Computed values

Within HSE, a (110)-oriented slab of Ta$_{4}$VMo (≈9 Å thick, V → Nb substitution at the outermost V sites) is found to have a mean density of states in a window of roughly ±0.2 eV centred on E$_{F}$ of 0.773 states/eV per atom. Within GGA-PBEsol, a (100)-oriented slab of TiTaSi (film thickness ~11 Å, plane indexed on the ordered lattice, Hf replacing the outermost Ti atoms) is found to have a mean density of states in a window of roughly ±0.2 eV centred on E$_{F}$ of 0.785 states/eV per atom. Within r²SCAN+rVV10, the (10-11) surface of Fe2CoNi2 (R-3m) (8.6 Å film) is found to have a mean density of states in a window of roughly ±0.2 eV centred on E$_{F}$ of 0.729 states/eV per atom, a spin polarization P close to the Fermi level of -61.79 % and a largest local magnetic moment (spin contribution) of 3.150 μB. A neutral Mg antisite on the Pd site (5-fold site) in tetragonal Sr$_{2}$MgPd$_{3}$Ge$_{4}$ (P$\bar{4}$m2) (30-site supercell) was studied in optB88-vdW, where its mean density of states in a window of roughly ±0.4 eV centred on E$_{F}$ equals 0.462 states/eV per atom. orthorhombic In$_{2}$AlSb$_{3}$(100) (Pmmn) (12.5 Å thick film) was studied in HSE (remark: doubtful: it includes the strain energy of another functional's geometry), where its surface energy per unit area equals 0.40 J/m². hexagonal CaZnPb (P6$_{3}$mc) was studied in r²SCAN-L (remark: doubtful: it includes the strain energy of another functional's geometry), where its formation energy equals -0.42 eV per atom. cubic LiZrRhPb(110) (F$\bar{4}$3m) (9.2 Å thick film) was studied in r²SCAN+SOC, where its ionization potential equals 3.05 eV. Within HSE, neutral N at an interstitial site in tetragonal SrRh$_{2}$Ga$_{2}$ (I4/mmm) (pure-element reservoirs, 25-atom supercell) (remark: doubtful: it includes the strain energy of another functional's geometry) is found to have a defect formation enthalpy ΔH$_{f}$ of 0.80 eV. The (100) surface of MnFe2Pt (I4/mmm) (5.4 Å film) was studied in HSE12s (remark: not the ground state), where its mean density of states in a window of roughly ±0.2 eV centred on E$_{F}$ equals 0.344 states/eV per atom, its spin polarization P close to the Fermi level equals -20.77 % and its largest local magnetic moment (spin contribution) equals 4.442 μB. Within rVV10, a sheet of VPtSSe3 (Cm) (1 layer) (remark: doubtful: the gap is so narrow that the bands may be crossed or inverted) is found to have a theoretical band gap of 0.09 eV. Within PET-MAD-S 1.6 (machine-learned potential), tetragonal Hf$_{4}$Bi$_{7}$Sb (I$\bar{4}$2m) is found to have a formation energy of -0.13 eV per atom. tetragonal ordered Hf$_{0.8}$Ti$_{0.2}$C(100) (I4/m) (7.2 Å thick film) was studied in r²SCAN, where its mean density of states in a window of roughly ±0.2 eV centred on E$_{F}$ equals 0.101 states/eV per atom. Within HSE, hexagonal Sc$_{5}$As$_{3}$ (P6$_{3}$/mcm) is found to have a mean density of states in a window of roughly ±0.4 eV centred on E$_{F}$ of 0.565 states/eV per atom. A neutral S antisite on the Se site (site 3 of 3) in monoclinic ZrPtSSe$_{3}$ (Pm) (24-site supercell) was studied in evGW0@r²SCAN, where its theoretical widest DOS gap near the Fermi level E$_{F}$ equals 1.054 eV and its theoretical HOMO-LUMO energy gap ΔE$_{HL}$ equals 1.054 eV. Within BEEF-vdW, orthorhombic Sc$_{4}$C$_{2}$STe (Amm2) is found to have a theoretical band gap of 0.00 eV. Within GGA-PBEsol, tetragonal Mn$_{2}$Co$_{4}$SnPb (P4/mmm) is found to have a MnCo$_{2}$Sn–MnCo$_{2}$Pb mixing energy (Fm$\bar{3}$m endmembers as reference) of 1.018 meV atom⁻¹. C15 TiCo$_{2}$ (Fd$\bar{3}$m) was studied in GGA-PBEsol, where its mean density of states in a window of roughly ±0.4 eV centred on E$_{F}$ equals 1.390 states/eV per atom. monoclinic Ti$_{3}$MoS$_{4}$Se$_{2}$Te$_{2}$ (Cm) was studied in rVV10, where its volume equals 22.4 Å³/atom. Experimentally, Sn (I41/amd) has a mean surface energy of 0.68 J/m² (polycrystal). The (11-20) surface of hcp Sn (P63/mmc) (8.4 Å film) was studied in GGA-PBEsol, where its surface energy per unit area equals 0.46 J/m². tetragonal CaSn$_{2}$S$_{3}$(110) (I4/mmm) (11.4 Å thick film) was studied in GGA-PBEsol, where its surface energy per unit area equals 0.22 J/m². Within HSE, substitutional Au on the Ni site (site 4 of 4) in orthorhombic RhCoNi$_{4}$Al$_{6}$ (Pmm2) (1/8 substitution) is found to have a mean density of states in a window of roughly ±0.4 eV centred on E$_{F}$ of 0.227 states/eV per atom, a spin polarization P close to the Fermi level of -1.02 %, a net spin magnetic moment per cell of 5.461 μB and a largest local magnetic moment (spin contribution) of 1.551 μB. Within HSE, rhombohedral ordered Mo$_{1.5}$W$_{0.5}$O$_{3}$ (R3) is found to have a mean density of states in a window of roughly ±0.4 eV centred on E$_{F}$ of 0.103 states/eV per atom. orthorhombic CdHg$_{2}$STe$_{2}$(100) (Imm2) (6.7 Å thick film) was studied in rev-vdW-DF2, where its ionization potential equals 5.08 eV. tetragonal CaMg$_{2}$Y$_{3}$(110) (P4/mmm) (7.9 Å thick film) was studied in GGA-PBEsol, where its work function φ equals 3.27 eV. tetragonal TaIr$_{2}$Cu(100) (I4/mmm) (7.9 Å thick film) was studied in r²SCAN, where its work function φ equals 4.77 eV. Within HSE, orthorhombic Sr$_{2}$MgBi$_{2}$(100) (Cmc2$_{1}$) (4.9 Å thick film) is found to have an E$_{vac}$ − E$_{CBM}$ of 3.21 eV. Experiment gives Eu2PI (R-3m) a = 4.445, c = 23.126 Å (anti-NaFeO2 type). Within GGA-PBEsol, rhombohedral Eu$_{2}$PI (R$\bar{3}$m) is found to have a lattice parameter a of 4.269 Å, a unit-cell edge length c of 22.25 Å, a mass per unit volume of 6.552 g/cm3, a nearest-neighbor distance averaged over all atoms of 2.990 Å and a shortest interatomic distance of 2.883 Å. Within GGA-PBEsol, rhombohedral Al$_{8}$C$_{3}$N$_{4}$ (R$\bar{3}$m) is found to have a mean density of states in a window of roughly ±0.4 eV centred on E$_{F}$ of 0.090 states/eV per atom. Within r²SCAN, tetragonal Sc$_{4}$FeAl$_{3}$(110) (P4/mmm) (4.5 Å thick film) is found to have a theoretical band gap of 0.00 eV. Substitutional Hg on the Al site in orthorhombic Ni$_{4}$Cu$_{3}$Al (Pmm2) (1/4 substitution) was studied in r²SCAN+rVV10+SOC, where its mean density of states in a window of roughly ±0.4 eV centred on E$_{F}$ equals 0.806 states/eV per atom. Within GGA-PBEsol, a (10$\bar{1}$0)-oriented slab of Ag$_{2}$CrO$_{2}$ (≈10 Å thick, Ag → Au substitution at the outermost Ag sites) is found to have a nearest-neighbor distance averaged over all atoms of 2.038 Å, a vertical distance between the top and bottom atoms of 9.250 Å and a distance from a substituted site to the nearest host atom in the film of 2.334 Å. tetragonal Sc$_{2}$Zr$_{2}$Ag(110) (I4/mmm) (9.0 Å thick film) was studied in r²SCAN, where its work function φ equals 3.37 eV.